{"formula": "Ar at the symmetric Σ17 [001] tilt grain boundary with (530) boundary plane in bcc Mo", "case": "solute concentration at the boundary of 1 atom/0.87 nm²", "xc": "RPBE", "remark": "the same calculation in r2SCAN missed its lab check", "minimum segregation energy over all sites, relative to a substitutional site in bulk Mo (negative if bound) [eV]": -1.83}